First-principles data

InAl3Se4 [P63mc], at 3 GPa by HSE06+D3(BJ) -> lowest optical phonon at the zone centre (negative if imaginary) 19.79 cm⁻¹
rhombohedral ordered AlP0.5Sb0.5 [No. 160], under 1 GPa by PBEsol -> lowest optical phonon at the zone centre (negative if imaginary) 67.11 cm⁻¹, mean lattice thermal conductivity at 300 K 29.63 W/(m K), lattice thermal conductivity across the c axis at 300 K 32.42 W/(m K), lattice thermal conductivity along the c axis at 300 K 24.05 W/(m K), mean lattice thermal conductivity at 300 K with a single isotope of each element 30.14 W/(m K)
Au5Sn [R32], +1.5% uniaxial strain along [0001] by PBEsol -> lowest optical phonon at the zone centre (negative if imaginary) 37.95 cm⁻¹
hexagonal-diamond Ge [P63/mmc], +1.5% shear strain between [0001] and [11-20] by Tersoff (force field) -> lowest optical phonon at the zone centre (negative if imaginary) 110.5 cm⁻¹
tetragonal YPtAuAg [No. 119], +0.5% [001] uniaxial strain by PET-OMat-S (machine-learned potential) -> lowest optical phonon at the zone centre (negative if imaginary) 85.96 cm⁻¹
Cs4SeS5 [Cm] by PET-MAD-S 1.6 (machine-learned potential) -> lowest optical phonon at the zone centre (negative if imaginary) 37.27 cm⁻¹
rhombohedral scandium orthoaluminate [No. 161] by r2SCAN -> lowest optical phonon at the zone centre (negative if imaginary) 241.8 cm⁻¹, mean lattice thermal conductivity at 300 K 14.89 W/(m K), lattice thermal conductivity across the c axis at 300 K 15.07 W/(m K), lattice thermal conductivity along the c axis at 300 K 14.54 W/(m K), mean lattice thermal conductivity at 300 K with a single isotope of each element 14.89 W/(m K)
monoclinic Y10PN [No. 10], +3% isotropic strain within the (001) plane by PBEsol -> lowest optical phonon at the zone centre (negative if imaginary) 35.70 cm⁻¹
tetragonal Zr2MoAu [No. 123], shear strain of +2.25% between the [100] and [001] directions by r2SCAN -> lowest optical phonon at the zone centre (negative if imaginary) 103.2 cm⁻¹
tetragonal BaPd2Ag4 [No. 139] by r2SCAN -> lowest optical phonon at the zone centre (negative if imaginary) 62.71 cm⁻¹, resistivity from phonons at 300 K (in the basal plane) 14.54 μΩ cm, resistivity from phonons at 300 K (along c) 23.76 μΩ cm, electron-phonon coupling constant λ 0.217, electrons' mean free path at 300 K 18.10 nm
graphite (carbon) [No. 194] by vdW-DF3-opt1 -> lowest optical phonon at the zone centre (negative if imaginary) 48.30 cm⁻¹
monoclinic LaSeO3Cl [No. 11] by PBEsol -> lowest optical phonon at the zone centre (negative if imaginary) 36.10 cm⁻¹, mean electronic relative permittivity 3.107, long-wavelength refractive index (mean over directions) 1.763
monoclinic Ca2LaBiO6 [No. 12] by MACE-MPA-0 (machine-learned potential) -> lowest optical phonon at the zone centre (negative if imaginary) -31.35 cm⁻¹
tetragonal CsMg4P3 [No. 123] by r2SCAN -> lowest optical phonon at the zone centre (negative if imaginary) 44.61 cm⁻¹, mean lattice thermal conductivity at 300 K 3.520 W/(m K), lattice thermal conductivity across the c axis at 300 K 4.685 W/(m K), lattice thermal conductivity along the c axis at 300 K 1.190 W/(m K), mean lattice thermal conductivity at 300 K with a single isotope of each element 3.589 W/(m K)
CsZnTlH4 [I4mm] by r2SCAN -> lowest optical phonon at the zone centre (negative if imaginary) -470.1 cm⁻¹
IrCu3Al2 [Cmmm] by r2SCAN -> lowest optical phonon at the zone centre (negative if imaginary) 125.2 cm⁻¹
monoclinic Cu2Ga2Se3Te [No. 5] by LDA -> lowest optical phonon at the zone centre (negative if imaginary) 63.57 cm⁻¹
MgCd2S2Se [Imm2] by r2SCAN -> lowest optical phonon at the zone centre (negative if imaginary) 50.25 cm⁻¹, mean electronic relative permittivity 5.048, long-wavelength refractive index (mean over directions) 2.247
orthorhombic Ga3AlPAs3 [No. 38] by PBEsol -> lowest optical phonon at the zone centre (negative if imaginary) 59.03 cm⁻¹
tetragonal Cs2SeI4 [No. 139], (001)-plane biaxial strain: +3%, cell clamped out of plane by r²SCAN+D4 -> lowest optical phonon at the zone centre (negative if imaginary) 17.17 cm⁻¹, mean electronic relative permittivity 3.425, long-wavelength refractive index (mean over directions) 1.851
monoclinic KRb3AuICl2 [No. 6] by r²SCAN+D3(BJ)-ATM -> lowest optical phonon at the zone centre (negative if imaginary) 26.97 cm⁻¹, mean electronic relative permittivity 2.744, long-wavelength refractive index (mean over directions) 1.656
tetragonal Ga2PN [No. 123], (001)-plane biaxial strain: +2.4%, cell clamped out of plane by r2SCAN (remark: doubtful) -> lowest optical phonon at the zone centre (negative if imaginary) -276.9 cm⁻¹
tetragonal NbRh2Hg [No. 139], -2% isotropic strain within the (001) plane by r2SCAN -> lowest optical phonon at the zone centre (negative if imaginary) 95.61 cm⁻¹
cubic Pd3Al [No. 221], in the Pd3In lattice by MACE-MPA-0 (machine-learned potential) -> lowest optical phonon at the zone centre (negative if imaginary) 73.91 cm⁻¹
Zn2CdHgS3Se [Amm2], +1.5% biaxial strain in the (100) plane by HSE06 -> lowest optical phonon at the zone centre (negative if imaginary) 32.99 cm⁻¹
trigonal Ti6Ga2O [No. 164] by MACE-MPA-0 (machine-learned potential) -> lowest optical phonon at the zone centre (negative if imaginary) 82.26 cm⁻¹
rhombohedral Ca4MgSe5 [No. 166] by PET-OMAD-S (machine-learned potential) -> lowest optical phonon at the zone centre (negative if imaginary) 57.86 cm⁻¹, mean lattice thermal conductivity at 300 K 6.642 W/(m K), lattice thermal conductivity across the c axis at 300 K 6.417 W/(m K), lattice thermal conductivity along the c axis at 300 K 7.092 W/(m K), mean lattice thermal conductivity at 300 K with a single isotope of each element 6.938 W/(m K)
monoclinic BaSr3Ag4In4 [No. 6] by r2SCAN -> lowest optical phonon at the zone centre (negative if imaginary) 44.68 cm⁻¹
orthorhombic Hf4CN3 [No. 47] by HISS -> lowest optical phonon at the zone centre (negative if imaginary) 112.6 cm⁻¹
cubic lead disulfide [No. 227] by MACE-MPA-0 (machine-learned potential) -> lowest optical phonon at the zone centre (negative if imaginary) 31.38 cm⁻¹
CsKAgSb [P21/m], -3.6% biaxial strain in the (001) plane, other dimensions held by r2SCAN -> lowest optical phonon at the zone centre (negative if imaginary) 45.91 cm⁻¹
triclinic Cd2Zn4SeS5 [No. 1], +3% [001] uniaxial strain by r2SCAN -> lowest optical phonon at the zone centre (negative if imaginary) 51.63 cm⁻¹, mean electronic relative permittivity 5.663, long-wavelength refractive index (mean over directions) 2.380